compound  system  theory  remark  result
lone V atom on free-standing trigonal-prismatic (1H) monolayer MoS2 with two O replacing the stacked S pair of one column  at the transition state for passing through  r2SCAN+rVV10  -  distance from the sheet's mid-plane 0.08 Å; Bader charge of V 1.23 e; Hirshfeld moment of V 0.31 μB; net spin moment 1 μB; shortest V-O distance 1.93 Å; shortest V-Mo distance 2.03 Å
Sb adatom on free-standing monovacancy graphene (one C atom missing)  at the transition state for passing through  r2SCAN+rVV10  -  distance from the sheet's mid-plane 0.21 Å; Bader charge of Sb 1.54 e; shortest Sb-C distance 1.88 Å; deformation energy of the sheet 3.82 eV
Mo/1H-MoSe2 free-standing monolayer with a four-Se vacancy cluster made of two adjacent empty columns (one Mo atom)  where it lands  r2SCAN+rVV10  this method missed its lab check  distance from the sheet's mid-plane 1.54 Å
single Na atom on unsupported single-vacancy (SV) graphene, one C removed and the 3 vacancy-edge atoms exchanged for N  where it lands  r2SCAN+rVV10  this method missed its lab check  distance from the sheet's mid-plane 1.77 Å
single Rh adatom on suspended graphene with a 555-777 divacancy (3 pentagons, 3 heptagons)  where it lands  r2SCAN+rVV10  this method missed its lab check  distance from the sheet's mid-plane 1.79 Å
one Co atom on a freestanding ML h-BN membrane with a single B-site vacancy (V_B)  where it lands  r2SCAN+rVV10  this method missed its lab check  distance from the sheet's mid-plane 0.98 Å
Mn/1H-WSe2 free-standing monolayer with a four-Se vacancy cluster made of two adjacent empty columns (one Mn atom)  at its deepest site  r2SCAN+rVV10  -  distance from the sheet's mid-plane 1.85 Å; Bader charge of Mn 0.69 e; Hirshfeld moment of Mn 4.34 μB; net spin moment 5 μB; shortest Mn-Se distance 2.53 Å; shortest Mn-W distance 2.69 Å
one Al atom on a free-standing 1H-MoSe2 monolayer with a top-bottom Se vacancy pair at the closest possible separation  at the transition state for passing through  r2SCAN+rVV10  -  distance from the sheet's mid-plane 1.18 Å; Bader charge of Al 1.24 e; Hirshfeld moment of Al 0.01 μB; net spin moment 1 μB; shortest Al-Mo distance 2.44 Å; deformation energy of the sheet 3.39 eV
single Au adatom on a free-standing pristine 1H-TaS2 monolayer  at the transition state for passing through  rev-vdW-DF2  -  distance from the sheet's mid-plane 0.71 Å; Bader charge of Au -0.12 e; Hirshfeld moment of Au 0.00 μB; net spin moment 0 μB; shortest Au-S distance 2.35 Å; shortest Au-Ta distance 2.76 Å
one Li atom on free-standing monolayer 1H-MoS2 with two neighbouring empty S columns  at the transition state for passing through  r2SCAN+rVV10  -  distance from the sheet's mid-plane 0.00 Å; Bader charge of Li 0.84 e; Hirshfeld moment of Li 0.04 μB; net spin moment 1 μB; shortest Li-Mo distance 2.26 Å; deformation energy of the sheet 1.33 eV
one Re atom on free-standing pristine monolayer 1T-TiS2  at its deepest site  r2SCAN+rVV10  -  distance from the sheet's mid-plane 1.05 Å; Bader charge of Re 0.75 e; Hirshfeld moment of Re 0.01 μB; net spin moment 0.91 μB; shortest Re-S distance 2.30 Å; shortest Re-Ti distance 2.49 Å
one Cu atom adsorbed on 6% biaxially tensile-strained free-standing pristine monolayer h-BN  at the transition state for passing through  r2SCAN+rVV10  -  distance from the sheet's mid-plane 0.92 Å; Bader charge of Cu 0.51 e; Hirshfeld moment of Cu 0.25 μB; net spin moment 1 μB; shortest Cu-N distance 1.85 Å; shortest Cu-B distance 1.90 Å
one Bi atom on free-standing graphene with a divacancy rebuilt as three pentagons and three heptagons  where it lands  r2SCAN+rVV10  this method missed its lab check  distance from the sheet's mid-plane 2.52 Å
single Na atom on suspended pristine single-layer 1H-MoS2, 2% biaxial tension applied  at the transition state for passing through  r2SCAN+rVV10  -  distance from the sheet's mid-plane 0.00 Å; Bader charge of Na 0.79 e; Hirshfeld moment of Na 0.01 μB; net spin moment 1 μB; shortest Na-Mo distance 2.34 Å; shortest Na-S distance 2.40 Å
one In atom on free-standing pristine monolayer h-BN  at the transition state for passing through  r2SCAN+rVV10  -  distance from the sheet's mid-plane 0.64 Å; Bader charge of In 1.18 e; Hirshfeld moment of In 0.06 μB; net spin moment 1 μB; shortest In-N distance 2.03 Å; shortest In-B distance 2.12 Å
one zirconium atom on free-standing graphene with a double vacancy whose 4 edge atoms are replaced by nitrogen  at the transition state for passing through  r2SCAN+rVV10  -  distance from the sheet's mid-plane 0.22 Å; Bader charge of Zr 2.00 e; shortest Zr-N distance 2.01 Å; shortest Zr-C distance 2.46 Å; deformation energy of the sheet 1.60 eV
one Ni atom on unsupported 1H-MoS2 monolayer at 4% biaxial tensile strain with a closest pair of S vacancies split between the two faces  at the transition state for passing through  r2SCAN+rVV10  -  distance from the sheet's mid-plane 0.97 Å; Bader charge of Ni -0.37 e; Hirshfeld moment of Ni 0.55 μB; net spin moment 2 μB; shortest Ni-Mo distance 2.33 Å; deformation energy of the sheet 0.87 eV
single Ni atom on free-standing monolayer 1H-TaS2 with a single Ta vacancy  where it lands  rev-vdW-DF2  the same calculation in r2SCAN+rVV10 missed its lab check  distance from the sheet's mid-plane 0.24 Å
Mo adatom on freestanding h-BN (monolayer) with a four-atom pore, made by removing one N and its three neighbours, with each of the 6 rim atoms capped by a single H  at the transition state for passing through  r2SCAN+rVV10  -  distance from the sheet's mid-plane 0.40 Å; Bader charge of Mo 0.39 e; Hirshfeld moment of Mo 1.86 μB; net spin moment 2 μB; shortest Mo-B distance 2.13 Å; shortest Mo-N distance 2.16 Å
single Sb adatom on a free-standing pristine 1H-MoSe2 monolayer  where it lands  r2SCAN+rVV10  this method missed its lab check  distance from the sheet's mid-plane 4.62 Å
Al adatom on freestanding h-BN (monolayer) with a four-atom pore, made by removing one N and its three neighbours, with each of the 6 rim atoms capped by a single H  where it lands  r2SCAN+rVV10  this method missed its lab check  distance from the sheet's mid-plane 2.58 Å
one Nb atom on free-standing pristine monolayer 1T-PtSe2  where it lands  r2SCAN+rVV10  this method missed its lab check  distance from the sheet's mid-plane 0.47 Å
one Cu atom on free-standing monolayer 1H-WSe2 with two Se vacancies, one in each face and as close as they can be  at the transition state for passing through  r2SCAN+rVV10  -  distance from the sheet's mid-plane 0.00 Å; Bader charge of Cu -0.59 e; Hirshfeld moment of Cu 0.04 μB; net spin moment 1 μB; shortest Cu-W distance 2.22 Å; deformation energy of the sheet 3.73 eV
one Sc atom on free-standing graphene with a six-atom hole (one ring)  where it lands  r2SCAN+rVV10  this method missed its lab check  distance from the sheet's mid-plane 0.00 Å